According to r2SCAN, the (10-10) surface of Sc5Ru3 [P63/mcm] has a surface energy of 1.44 J/m2.

According to r2SCAN, the (112) facet of SnMgK$_{2}$S$_{4}$ [I-4, no. 82] has a surface energy of 0.44 J/m2.

According to r2SCAN, the (101) facet of Y$_{2}$Si$_{3}$O$_{3}$N$_{4}$ [P2$_{1}$, no. 4] has a surface energy of 1.94 J/m2.

According to r2SCAN, the (100) facet of AgMg$_{2}$Nd [Fm-3m, no. 225] has a surface energy of 0.92 J/m2.

According to r2SCAN, the (011) facet of Ta$_{11}$Ca$_{8}$PO$_{38}$ [P2, no. 3] has a surface energy of 0.88 J/m2.

At the r2SCAN level, the (130) facet of Hf$_{2}$ThN$_{4}$ [Cmcm, no. 63] shows a surface energy of 1.34 J/m2.

At the r²SCAN+D4 level, the (401) facet of Sb$_{2}$TeS$_{6}$ [C2/m, no. 12] (remark: perhaps lowered by a distortion) shows a surface energy of 0.26 J/m2.

According to r²SCAN+rVV10, the (001) surface of BiOS [I4/mmm] (remark: may be polar) has a surface energy of 0.69 J/m2.